First-principles data

1. (0001) surface of fluorinated α-Al2O3, 15.3 F atoms/nm², reaction Al* + 3 F* + 2 Zn(C2H5)2(g) → Al vacancy + AlF(C2H5)2(g) + 2 ZnF(C2H5)(g) at a top Al atom (originally bonded to 3 O and 3 F), surface unit cell of 1.37 nm²: rev-vdW-DF2//r²SCAN+rVV10 (remark: r2SCAN+rVV10 missed its lab check on which materials etch) overall reaction energy, normalised to the number of atoms removed 5.29 eV
2. α-AlF3(11-20), reaction Al* + 3 F* + 2 SiH4(g) → Al vacancy + AlH2F(g) + 2 SiH3F(g) at a top Al atom (originally bonded to 5 F), 1.39 nm² cell: rev-vdW-DF2//r²SCAN+rVV10 (remark: r2SCAN+rVV10 missed its lab check on which materials etch) overall reaction energy, normalised to the number of atoms removed 4.61 eV